Simulation summary

Q: What does HSE06 give for the As₄Ga₄InSb(0 1 0) surface (Imm2) (8.3 Å film)?
A: The mean distance to the nearest neighbour is 2.489 Å, the distance between the film's outermost nuclei is 7.337 Å and the shortest distance between two atoms is 2.425 Å.

Q: What does optB86b-vdW give for Fe₆Ge₄HfSi₂ (P6/mmm) (remark: doubtful)?
A: The density of states within about 0.4 eV of the Fermi level is 0.914 states/eV per atom and the largest spin moment on one atom is 1.327 μB.

Q: What does HSE06 give for a neutral selenium vacancy defect in a sheet of MoS₅SeTa₂ (36-atom cell, from the pure elements) (remark: doubtful: it includes the strain energy of another functional's geometry)?
A: The formation energy is 1.8 eV.

Q: What does PBEsol give for CoFeRh₂Ti₈ (I4/mmm)?
A: The formation energy is -0.5 eV per atom.